According to DFT-r2SCAN, a (100) slab of SeTe5Zn6 (C2, no. 5) (19.1 Å film) has an ionization potential (IP) of 5.44 eV.

At the HSE06@PBE level, a slab cut parallel to the (11-20) plane of CFO3RbSr (about 8 Å thick) shows a theoretical VBM–CBM gap of 5.23 eV.